Calculated properties

compound; case; method; remark; result
MoO–acac bond cleavage in MoO(acac)*, leaving MoO* and acac*, on Mo(110); acac: acetylacetonate; rev-vdW-DF2; "this method missed its lab check; the barrier may be far too high, as the path may not begin at the reactant's lowest pose"; intrinsic activation energy of the surface step, from the adsorbed reactant 0.98 eV
loss of one Cl atom from adsorbed RuCl2(CO)2 to the surface, forming RuCl(CO)2* and Cl*, on Al-terminated RuAl(100); -; optB88-vdW//rev-vdW-DF2; "the same calculation in rev-vdW-DF2 missed its lab check; the barrier may be too low, as DFT didn't follow the whole path"; intrinsic activation energy of the surface step, from the adsorbed reactant 0.26 eV
the reaction C2H4* → CH2CH* + H* on Ru/Si-terminated CsCl-type RuSi(110); -; rev-vdW-DF2; this method missed its lab check; "intrinsic activation energy of the surface step, from the adsorbed reactant 0.90 eV; Ea,app (from the gas-phase reactant) -0.08 eV"
Al(CH3)2ClF* → Al(CH3)ClF* + CH3* step on the Al-terminated (110) facet of γ-TiAl; -; RPBE//rev-vdW-DF2; -; intrinsic activation energy of the surface step, from the adsorbed reactant 1.03 eV
cleavage of chlorine from surface-bound SiClI3, with SiI3 and Cl both staying adsorbed, on tetragonal MoSi2(112) terminated by silicon; -; r²SCAN+rVV10//rev-vdW-DF2; "the same calculation in rev-vdW-DF2 missed its lab check; an adsorbate has partly split; the barrier may be far too high, as the path may not begin at the reactant's lowest pose; DFT didn't follow the whole path; an earlier saddle may be higher"; intrinsic activation energy of the surface step, from the adsorbed reactant 0.95 eV
elementary step cyclo[C(CH(CH3)2)CH2CH2C(CH3)CHCH]* -> cyclo[C(CH(CH3)2)CHCH2C(CH3)CHCH]* + H* on the Ru(0001) surface; -; r²SCAN+rVV10//rev-vdW-DF2; the same calculation in rev-vdW-DF2 missed its lab check; "intrinsic activation energy of the surface step, from the adsorbed reactant 0.39 eV; Ea,app (from the gas-phase reactant) -2.58 eV"
reaction ScCl* → Sc* + Cl* on Al/Sc-terminated Al3Sc(111) precovered with 12.1 N per nm²; 1.16 nm² cell; r²SCAN+rVV10//rev-vdW-DF2; "the same calculation in rev-vdW-DF2 missed its lab check on clean surfaces' barriers; the surface itself rearranges; the layer has a lower arrangement that the search missed; the barrier may be too high, as the path starts above the reactants' lowest state; the layer rearranges into a higher form than its reference, and a lower one may exist; may include a further rebuilding of the surface"; intrinsic activation energy of the surface step, from the adsorbed reactant 1.37 eV
H-transfer step from adsorbed C2H4 to the Co(0001) surface, C2H4* → CH2CH* + H*; -; RPBE//rev-vdW-DF2; -; "intrinsic activation energy of the surface step, from the adsorbed reactant 0.68 eV; Ea,app (from the gas-phase reactant) 0.41 eV"
dissociation step MoO(NH3)Cl3(ad) → MoOCl3(ad) + NH3(ad) on β-Mo2N(001) with mixed Mo/N termination; -; r²SCAN+rVV10//rev-vdW-DF2; "the same calculation in rev-vdW-DF2 missed its lab check; only an estimate, as no saddle converged"; intrinsic activation energy of the surface step, from the adsorbed reactant 1.09 eV
the reaction CH2C* → CHC* + H* on Ni/Si-terminated NiSi(111); -; rev-vdW-DF2; this method missed its lab check; intrinsic activation energy of the surface step, from the adsorbed reactant 1.58 eV
Cl-transfer step from adsorbed AlCl2 to the Ir(111) surface, AlCl2* → AlCl* + Cl*; -; RPBE//rev-vdW-DF2; -; intrinsic activation energy of the surface step, from the adsorbed reactant 0.39 eV
loss of one H atom from adsorbed AlHF to the surface, forming AlF* and H*, on Al-terminated Al3Ta(110); -; r²SCAN+rVV10//rev-vdW-DF2; "the same calculation in rev-vdW-DF2 missed its lab check; the saddle has no imaginary mode on a rigid slab; the top lies below the separated reactants or products"; intrinsic activation energy of the surface step, from the adsorbed reactant 0.60 eV
reaction Ta((CH3)3CN)(N(CH3)2)(NH)* → Ta((CH3)3CN)(NH)* + N(CH3)2* on N-terminated ε-TaN(10-11); -; r²SCAN+rVV10//rev-vdW-DF2; "the same calculation in rev-vdW-DF2 missed its lab check; the saddle has no imaginary mode on a rigid slab; the barrier may be too low, as DFT didn't follow the whole path"; intrinsic activation energy of the surface step, from the adsorbed reactant 1.21 eV
bond-breaking step that turns adsorbed HCN into adsorbed CN plus hydrogen adatom on Co/Si-terminated CoSi(100); -; r²SCAN+rVV10//rev-vdW-DF2; "the same calculation in rev-vdW-DF2 missed its lab check; the slab's lower magnetic state isn't used"; "intrinsic activation energy of the surface step, from the adsorbed reactant 0.61 eV; Ea,app (from the gas-phase reactant) -0.87 eV"
reaction cyclo[C(CHC)CHCHCHCH]* → CHCHCHC(CH)CHC* on Rh(111) precovered with 4.0 CO per nm²; 1.01 nm² cell; RPBE//rev-vdW-DF2; -; "intrinsic activation energy of the surface step, from the adsorbed reactant 1.26 eV; reverse activation barrier from the adsorbed product 0.48 eV; transition-state energy relative to that on the clean surface, both referenced to the gas phase 0.02 eV"
elementary step CNH* → NH* + C* on the silicon-terminated (011) surface of PtSi (indexed with b < a < c); -; rev-vdW-DF2; "this method missed its lab check; the surface itself rearranges"; intrinsic activation energy of the surface step, from the adsorbed reactant 2.19 eV
surface reaction CH3C(N)NC(CH2)CH2_ads → CH2C(CH2)N_ads + CH3CN_ads over Cu(111); -; RPBE//rev-vdW-DF2; -; intrinsic activation energy of the surface step, from the adsorbed reactant 1.32 eV
dissociation step *Ti(NH2)Cl4 → *TiCl4 + *NH2 on the (100) facet of TiN terminated by both N and Ti; -; rev-vdW-DF2; this method missed its lab check; intrinsic activation energy of the surface step, from the adsorbed reactant 1.10 eV
reaction Zr(CH3)Cp2* → Zr(CH3)(Cp)* + (Cp)* on Si-terminated ZrSi2(021) (axes c < a < b); -; rev-vdW-DF2; "this method missed its lab check; DFT didn't follow the whole path; further bonds break past the saddle"; intrinsic activation energy of the surface step, from the adsorbed reactant 0.78 eV
Ni(CO)4(ads) → Ni(CO)3(ads) + CO(ads) on NiAl(110) (Al/Ni termination, Al precoverage 12.8 nm⁻²); 0.94 nm² cell; rev-vdW-DF2; "this method missed its lab check on clean surfaces' barriers; the surface itself rearranges; an adsorbed state may be short-lived; the saddle has no imaginary mode on a rigid slab"; intrinsic activation energy of the surface step, from the adsorbed reactant 0.56 eV
splitting of chemisorbed SiH2F into adsorbed SiH2 and a fluorine adatom on Si-terminated C54-type TiSi2(111); -; RPBE//rev-vdW-DF2; -; intrinsic activation energy of the surface step, from the adsorbed reactant 0.23 eV
the reaction SiICH2CHCH2* → SiCH2CHCH2* + I* on Si-terminated IrSi(011) (axes b < a < c); -; RPBE//rev-vdW-DF2; -; intrinsic activation energy of the surface step, from the adsorbed reactant 0.45 eV
reaction Ta(N(CH3)2)* → Ta(CH3NCH2)* + H* on Si-terminated TaSi2(10-12); -; rev-vdW-DF2; "this method missed its lab check; the barrier may be too low, as DFT didn't follow the whole path"; intrinsic activation energy of the surface step, from the adsorbed reactant 1.02 eV
the reaction Al(N(CH3)2)Cl2* → AlCl2* + N(CH3)2* on Al-terminated θ-CuAl2(001); -; RPBE//rev-vdW-DF2; -; "intrinsic activation energy of the surface step, from the adsorbed reactant 0.90 eV; Ea,app (from the gas-phase reactant) -0.28 eV"
reaction AlCpCl* → AlCl* + (Cp)* on Al/Co-terminated CoAl(110); -; RPBE//rev-vdW-DF2; -; intrinsic activation energy of the surface step, from the adsorbed reactant 0.35 eV
bond-breaking step that turns adsorbed CH2NH2 into adsorbed CH2NH plus hydrogen adatom on Hf/N-terminated HfN(100); -; rev-vdW-DF2; "this method missed its lab check; the program warned about an electronic state; the barrier may be too low, as DFT didn't follow the whole path"; intrinsic activation energy of the surface step, from the adsorbed reactant 1.18 eV
dissociation of adsorbed CH3CHCH2 into adsorbed CH3CHCH and an adsorbed H atom on Ni-terminated δ-Ni2Si(100) (axes b < a < c); -; optB88-vdW//rev-vdW-DF2; the same calculation in rev-vdW-DF2 missed its lab check; "intrinsic activation energy of the surface step, from the adsorbed reactant 1.02 eV; Ea,app (from the gas-phase reactant) -0.35 eV"